First-principles data

According to r2SCAN+U+rVV10, Na2Ni(C5O5)2·6H2O (P-1, #2) has a shear modulus G of 10.2 GPa, a Young's modulus E of 27.2 GPa, a ν of 0.33, a ρ of 2.03 g/cm3, a bulk modulus B of 21.0 GPa and a universal anisotropy index A^U of 4.7.
At the r2SCAN level, Ba2RhTiO6 (Fm-3m, #225) shows an oxygen 2p occupation number per atom of 5.1 and an occupied O 2p band center relative to the Fermi level of -3.04 eV.
According to HSE06, Eu2H3Br (P-3m1, #164) has a calculated E_gap of 1.39 eV.
At the r2SCAN level, La2Ag2Zn3 (C2/m, #12) shows a C11 of 108 GPa, a C12 of 54.6 GPa, a C13 of 48.4 GPa, a C22 of 106 GPa, a C23 of 37.7 GPa and a C33 of 95.4 GPa.
According to r2SCAN, SrAgMgF6 (P42nm, #102) has a mean atoms-in-molecules (AIM) basin volume for Ag of 15.8 Å³, a mean atoms-in-molecules (AIM) basin volume for Sr of 17.0 Å³, a mean atoms-in-molecules (AIM) basin volume for Mg of 4.6 Å³ and a mean atoms-in-molecules (AIM) basin volume for F of 15.8 Å³.
At the r2SCAN+U level, AlTaW2O8 (P2/c, #13) shows an absolute local spin moment on W including SOC of 0.87 Bohr magnetons.
According to r2SCAN, SmGdO2Cl2 (P4mm, #99) has a ΔE to next VB (same spin) of 0.00 eV.
According to r2SCAN, Sc3Zr (P-6m2, #187) has a resistivity × MFP, worst axis of 25.3 ×10⁻¹⁶ Ω m² and a degree of spin polarization of the current of 8 %.
According to r2SCAN, BaPd4SnP2 (P4/mmm, #123) has a principal component of the electric field gradient at the barium site of -7.73 ×10²¹ V/m², a η of the EFG at Ba of 0.00, a magnitude of e²qQ/h at the Ba site of 44.1 MHz, a highest nuclear quadrupole resonance frequency of barium of 22.1 MHz, a principal component of the electric field gradient at the tin site of -4.65 ×10²¹ V/m² and a η of the EFG at Sn of 0.00.
According to r2SCAN+rVV10, C5H12ClNO (P21/c, #14) has a mean atoms-in-molecules (AIM) basin volume for C of 7.7 Å³, a mean atoms-in-molecules (AIM) basin volume for H of 5.1 Å³, a mean atoms-in-molecules (AIM) basin volume for O of 15.7 Å³, a mean atoms-in-molecules (AIM) basin volume for N of 12.0 Å³ and a mean atoms-in-molecules (AIM) basin volume for Cl of 32.6 Å³.
At the r2SCAN level, La3Mg5 (Im-3m) shows a real part ε_1 of the complex permittivity for 633 nm light of -5.9 and an imaginary relative permittivity (2nk) at 633 nm of 16.
At the r2SCAN level, Cs3Ir2H9 (P63/mmc, #194) shows an energy separation ΔE to the next valence band of 0.00 eV.